Calculated properties

| Formula | Symmetry | Case | Method | Result |
|---|---|---|---|---|
| BiIn₂Te₃ | Immm, #71 | (001) facet | r2SCAN+rVV10 | surface energy 0.4 J/m² |
| ordered Cd₀.₇₅Zn₀.₂₅Te | I4̄2m, #121 | Mn interstitial | the study of a defect (r2SCAN, against HSE06's band edges) | interstitial's formation energy in mid-gap, from its element 0.57 eV |